First-principles data

formula & space group & system & functional & remark & result & measured \\
\hline
Cu & Fd-3m & - & LDA & doubtful & calculated density 9.088 g cm⁻³; avg. NN distance r_NN 2.442 Å; unit-cell edge length a 6.532 Å; first-shell ⟨d⟩ at the Cu site 2.554 Å & Cu (fcc, Fm-3m): density = 8.9 g/cm³ (298 K) \\
β-LiPb & - & uniaxial strain ∥ [110]: -1.2% & PBEsol & - & calculated density 8.299 g cm⁻³; avg. NN distance r_NN 3.015 Å; shortest Li nearest-neighbour distance 3.015 Å; distance from Li to its farthest first-shell neighbor 3.046 Å; mean strain normal to the load axis 0.380 % & - \\
C2 Si1 Zr1 & R3m & - & PBE & - & calculated density 4.426 g cm⁻³; avg. NN distance r_NN 1.982 Å; unit-cell edge length a 3.313 Å; unit-cell parameter c 16.97 Å; average of the 4 shortest interatomic distances from the Zr site 2.158 Å & - \\
hexagonal MnTe & - & - & PBE & not the ground state & calculated density 6.636 g cm⁻³; avg. NN distance r_NN 2.852 Å; unit-cell edge length a 4.222 Å; average of the 8 shortest interatomic distances from the Mn site 2.878 Å & density = 6 g/cm³ (hexagonal, 298 K), a = 4.143 Å (α, NiAs type, 293 K) \\
As1 Ga1 N1 Sb1 & R3m & - & PBEsol & - & calculated density 5.938 g cm⁻³; avg. NN distance r_NN 2.295 Å; unit-cell edge length a 3.293 Å; unit-cell parameter c 25.05 Å; average of the 3 shortest interatomic distances from the Sb site 2.689 Å & - \\
Mn1 Zn1 & Pm-3m & (110) in-plane biaxial strain of +1% & PBEsol & - & calculated density 7.748 g cm⁻³; avg. NN distance r_NN 2.545 Å; shortest Zn nearest-neighbour distance 2.545 Å; distance from Zn to its farthest first-shell neighbor 2.572 Å; relative change in the (110) interplanar spacing -0.573 % & - \\
F1 Sb1 Sr1 Zn1 & P4/nmm & - & PBEsol & - & calculated density 5.789 g cm⁻³; avg. NN distance r_NN 2.601 Å; unit-cell edge length a 4.264 Å; unit-cell parameter c 9.268 Å; average of the 4 shortest interatomic distances from the Sb site 2.709 Å & - \\
LaVO3 & Pnma & spins alternating (001) planes & PBE & - & calculated density 6.501 g cm⁻³; avg. NN distance r_NN 2.087 Å & - \\
Al1 Ga1 In2 P4 & Cm & - & r2SCAN & - & calculated density 4.087 g cm⁻³; avg. NN distance r_NN 2.411 Å; unit-cell edge length a 13.30 Å; length of lattice vector b 4.006 Å; unit-cell parameter c 6.971 Å; lattice parameter β (conventional cell) 99.88 deg & - \\
TiVS2Se2 & P3m1 & - & PBE+D3(BJ) & - & calculated density 4.742 g cm⁻³; avg. NN distance r_NN 2.439 Å; unit-cell edge length a 3.295 Å; unit-cell parameter c 23.90 Å; average of the 6 shortest interatomic distances from the Ti site 2.497 Å & - \\
NaCl-type InAs & - & - & PBEsol & - & calculated density 6.962 g cm⁻³; avg. NN distance r_NN 2.828 Å; unit-cell edge length a 5.657 Å; minimum nearest-neighbour distance for In 2.828 Å & InAs (F-43m): density = 5.66 g/cm³ (300 K) \\
Ge4 S1 Se3 & P4/mmm & - & PBEsol & - & calculated density 5.552 g cm⁻³; avg. NN distance r_NN 2.720 Å; unit-cell edge length a 3.900 Å; unit-cell parameter c 11.00 Å; average of the 6 shortest interatomic distances from the Ge site 2.755 Å & - \\
Pt3 Se4 Te2 & P-3m1 & P-3m1-ordered, unlike-pair fraction 67% & PBE+D3(BJ) & - & calculated density 10.09 g cm⁻³; avg. NN distance r_NN 2.582 Å; unit-cell edge length a 3.876 Å; unit-cell parameter c 14.62 Å & - \\
RhRu2 & P-3m1 & - & PBE & - & calculated density 12.13 g cm⁻³; avg. NN distance r_NN 2.657 Å; unit-cell edge length a 2.699 Å; unit-cell parameter c 6.622 Å; average of the 12 shortest interatomic distances from the Ru site 2.692 Å & - \\
rock salt ZnTe & - & - & PBEsol & - & calculated density 7.065 g cm⁻³; avg. NN distance r_NN 2.831 Å; unit-cell edge length a 5.661 Å; average of the 6 shortest interatomic distances from the Zn site 2.831 Å & ZnTe (zincblende, F-43m): density = 5.65 g/cm³ (300 K) \\
cubic perovskite SnTiO3 & - & - & r2SCAN & - & calculated density 5.936 g cm⁻³; avg. NN distance r_NN 2.120 Å; unit-cell edge length a 3.915 Å; average of the 12 shortest interatomic distances from the Sn site 2.769 Å & - \\